Computed values

* intermetallic Cu5RuAl6 (No. 65): WC DOS within ~0.4 eV of EF 0.253 states/eV per atom
* AlB4N5 (No. 82), +3% [001] uniaxial strain: hybrid DFT (HSE06) CBM effective mass 0.40 m₀
* manganese ruthenium gold antimonide Mn2RuAuSb2 (No. 115), +3% [110] uniaxial strain: DFT-PBEsol calculated energy gap 0.00 eV
* Y3GeS2 (No. 15): DFT (r2SCAN) E_form -1.97 eV per atom